DFT results

compound, symmetry, system, functional, remark, result
AlCo2Si, "Fm-3m, #225", spins alternating (001) planes, HSEsol, -, net magnetization 0.00 μ_B/atom
Cr2FeSrO8, "P-3m1, #164", -1% uniaxial strain along [11-20], mTASK, -, net magnetization 0.33 μ_B/atom
GaAgAu4, "Cmmm, #65", on the lattice of Au4CuGa, r2SCAN meta-GGA, -, bulk modulus K 189 GPa
SnPbCdZnRb4, "Cm, #8", -, HSE06 hybrid DFT, -, calculated bandgap energy 0.56 eV
Zn2Au2Sr3As4, "P-3m1, #164", -, DFT-LDA, -, density of states N(E) averaged over approximately E_F ± 0.4 eV 0.118 states/eV per atom
C26H26Br2N2O3, "P-1, #2", -, r2SCAN+D3(BJ), doubtful, directional harmonic mean hole mass ⟨1/m_h*⟩⁻¹ 2.081 m_e
BiN2F5, "Immm, #71", on the lattice of SbN2F5, GW (G0W0 from HSE06), -, calculated bandgap energy 7.32 eV
Pb4GeS2Se3, R3m, -, PET-OMat-S (machine-learned potential), without LO-TO splitting, highest-frequency Γ mode without LO–TO splitting 220 cm^-1